{"compound": "orthorhombic Au1 Cu2 Pd6 Sn3", "space_group": "Pmmm, No. 47", "system": "-0.75% (010) biaxial strain", "method": "r2SCAN", "lowest Γ-point phonon frequency excluding acoustic modes (imaginary reported as negative) [cm-1]": 55.60}